DFT results

MACE-MPA-0 (machine-learned potential) gives HfSi4C5 in R3m (remark: without LO-TO splitting) a top optical phonon of 811 cm-1.

DFT (PBEsol) gives NaMg2AlSe4 in I-42m (remark: without LO-TO splitting) a top optical phonon of 359 cm-1.

PET-OMat-S (machine-learned potential) predicts that WV3C2N2 in No. 187 (remark: without LO-TO splitting) has a top optical phonon of 705 cm-1.

rVV10 gives C3H6WN2O6 in No. 11 (remark: without LO-TO splitting) a top optical phonon of 3347 cm-1.

Stillinger-Weber (force field) gives Cd2Zn2SeTe3 in No. 115 (remark: without LO-TO splitting) a top optical phonon of 297 cm-1.

MACE-MPA-0 (machine-learned potential) gives Zn2ScPN4 in No. 82 (remark: without LO-TO splitting) a top optical phonon of 795 cm-1.

DFT (PBEsol) predicts that Pd4NiCuSn2 in No. 47 (sheared by +4.5% between the [010] and [001] axes) (remark: without LO-TO splitting) has a top optical phonon of 229 cm-1.

MACE-MPA-0 (machine-learned potential) predicts that MnPd5Ni6 in Pmm2 (remark: without LO-TO splitting) has a top optical phonon of 257 cm-1.

hybrid DFT (HSE06) gives Y2AuPd3 in No. 99 (remark: without LO-TO splitting) a top optical phonon of 167 cm-1.

DFT (LDA) predicts that Pb4As2O in No. 107 (remark: without LO-TO splitting) has a top optical phonon of 306 cm-1.

PET-OMat-S (machine-learned potential) gives PtZn2Ga in P63/mmc (remark: without LO-TO splitting) a top optical phonon of 221 cm-1.

DFT (PBEsol) gives In2Pb in No. 225 (remark: without LO-TO splitting) a top optical phonon of 90 cm-1.

MACE-MPA-0 (machine-learned potential) gives Sr2Lu2O5 in No. 123 (remark: without LO-TO splitting) a top optical phonon of 707 cm-1.

PET-OMat-S (machine-learned potential) gives NbFe2Ni8 in No. 12 (remark: without LO-TO splitting) a top optical phonon of 261 cm-1.

PET-OMat-S (machine-learned potential) gives Bi5As4Te in No. 71 (remark: without LO-TO splitting) a top optical phonon of 153 cm-1.

r2SCAN+D3(BJ)-ATM gives Ba2Si3O8 in P21 (+0.75% biaxial strain in the (001) plane) (remark: without LO-TO splitting) a top optical phonon of 1165 cm-1.

PET-OMat-S (machine-learned potential) gives TiCo2NiAl2 in Amm2 (remark: without LO-TO splitting) a top optical phonon of 341 cm-1.

MACE-MPA-0 (machine-learned potential) gives CsHfI3 in P63/mmc (remark: without LO-TO splitting) a top optical phonon of 134 cm-1.

SevenNet-0 (machine-learned potential) predicts that Y3PdNiCuIn3 in No. 174 (remark: without LO-TO splitting) has a top optical phonon of 144 cm-1.

PET-MAD-S 1.6+D3(BJ) (machine-learned potential) predicts that RaSnCl6 in R-3 (remark: without LO-TO splitting) has a top optical phonon of 294 cm-1.

EAM (force field) gives Cu2FeAl in No. 225 (remark: not the ground state; without LO-TO splitting) a top optical phonon of 297 cm-1.

PET-OMat-S (machine-learned potential) gives AgAuCu3In in No. 156 (remark: without LO-TO splitting) a top optical phonon of 179 cm-1.

EAM (force field) predicts that Fe2Co4Pd in No. 160 (remark: without LO-TO splitting) has a top optical phonon of 294 cm-1.

PET-OMat-S (machine-learned potential) predicts that CuAg3Al3 in No. 160 (remark: without LO-TO splitting) has a top optical phonon of 299 cm-1.